Calculated properties

r2SCAN meta-GGA gives La2MgPt6B (R-3m) a plasma frequency of 2.87 eV, a rms Fermi velocity of 4.55 ×10⁵ m/s, a resistivity times mean free path of 29.8 ×10⁻¹⁶ Ω m², a lowest plasma frequency of 1.67 eV, a highest plasma frequency of 3.31 eV and a resistivity times mean free path along best axis of 23.2 ×10⁻¹⁶ Ω m².

r2SCAN meta-GGA gives LaMgAgZn (F-43m) a plasma frequency of 3.68 eV, a rms Fermi velocity of 5.01 ×10⁵ m/s and a resistivity times mean free path of 19.2 ×10⁻¹⁶ Ω m².

r2SCAN meta-GGA predicts that LiMg2Ir (Fm-3m) has a plasma frequency of 5.76 eV, a rms Fermi velocity of 8.18 ×10⁵ m/s and a resistivity times mean free path of 12.7 ×10⁻¹⁶ Ω m².

r2SCAN meta-GGA predicts that tetragonal CrPd$_{14}$Ga (P4/mmm) has a plasma frequency of 4.38 eV, a rms Fermi velocity of 2.96 ×10⁵ m/s, a resistivity times mean free path of 9.02 ×10⁻¹⁶ Ω m², a lowest plasma frequency of 3.97 eV, a highest plasma frequency of 4.56 eV and a resistivity times mean free path along best axis of 8.44 ×10⁻¹⁶ Ω m².

r2SCAN meta-GGA predicts that hexagonal LuNi$_4$B (P6/mmm) has a plasma frequency of 3.76 eV, a rms Fermi velocity of 4.14 ×10⁵ m/s, a resistivity times mean free path of 15.1 ×10⁻¹⁶ Ω m², a lowest plasma frequency of 2.96 eV, a highest plasma frequency of 5.00 eV and a resistivity times mean free path along best axis of 8.97 ×10⁻¹⁶ Ω m².

r2SCAN meta-GGA predicts that cubic MgCuSn (F$\bar{4}$3m) has a plasma frequency of 7.17 eV, a rms Fermi velocity of 10.8 ×10⁵ m/s and a resistivity times mean free path of 10.7 ×10⁻¹⁶ Ω m².

r2SCAN meta-GGA predicts that tetragonal YPt$_2$GeSi (P4/nmm) has a plasma frequency of 4.84 eV, a rms Fermi velocity of 5.83 ×10⁵ m/s, a resistivity times mean free path of 12.8 ×10⁻¹⁶ Ω m², a lowest plasma frequency of 3.91 eV, a highest plasma frequency of 5.24 eV and a resistivity times mean free path along best axis of 10.9 ×10⁻¹⁶ Ω m².

r2SCAN meta-GGA predicts that orthorhombic CoPdGe$_2$ (Pmc2$_1$) has a plasma frequency of 2.27 eV, a rms Fermi velocity of 4.66 ×10⁵ m/s, a resistivity times mean free path of 48.6 ×10⁻¹⁶ Ω m², a lowest plasma frequency of 1.67 eV, a highest plasma frequency of 3.13 eV and a resistivity times mean free path along best axis of 27.5 ×10⁻¹⁶ Ω m².

r2SCAN+rVV10 gives orthorhombic La$_2$GaAs (Cmcm) a plasma frequency of 2.14 eV, a rms Fermi velocity of 3.19 ×10⁵ m/s, a resistivity times mean free path of 36.8 ×10⁻¹⁶ Ω m², a lowest plasma frequency of 0.65 eV, a highest plasma frequency of 2.72 eV and a resistivity times mean free path along best axis of 24.7 ×10⁻¹⁶ Ω m².

r2SCAN meta-GGA gives Ba2Pd3Ga2 (C2/m) a plasma frequency of 3.04 eV, a rms Fermi velocity of 3.74 ×10⁵ m/s, a resistivity times mean free path of 22.7 ×10⁻¹⁶ Ω m², a lowest plasma frequency of 1.87 eV, a highest plasma frequency of 3.86 eV and a resistivity times mean free path along best axis of 16.5 ×10⁻¹⁶ Ω m².

r2SCAN meta-GGA gives BaCaAu4 (P6/mmm) a plasma frequency of 4.48 eV, a rms Fermi velocity of 8.15 ×10⁵ m/s, a resistivity times mean free path of 20.8 ×10⁻¹⁶ Ω m², a lowest plasma frequency of 3.07 eV, a highest plasma frequency of 5.04 eV and a resistivity times mean free path along best axis of 16.7 ×10⁻¹⁶ Ω m².

r2SCAN meta-GGA predicts that tetragonal La$_6$CuAl (I4/mmm) has a plasma frequency of 2.50 eV, a rms Fermi velocity of 2.63 ×10⁵ m/s, a resistivity times mean free path of 23.2 ×10⁻¹⁶ Ω m², a lowest plasma frequency of 1.86 eV, a highest plasma frequency of 2.77 eV and a resistivity times mean free path along best axis of 19.9 ×10⁻¹⁶ Ω m².